- LaNiGe$_2$Si [I4mm], pair: Ge Si: PET-OMATPES, in a cluster expansion on structures that the potential relaxed and DFT didn't E$_{ord}$ (MLIP-CE) 3 meV per atom